Calculated properties

Task: estimate the r2SCAN result for Ba2AgO(PO4) in Pbcm.
Answer: volume 17 Å³ per atom

Q: What does HSE06 give for Mg2Nb2O7 in C2/m?
A: The volume is 13 Å³ per atom.

Task: estimate the r2SCAN result for NiBe7Zn4 in R-3m.
Answer: volume 10 Å³ per atom

Task: estimate the r2SCAN result for TiCoAs in Pnma.
Answer: volume 13 Å³ per atom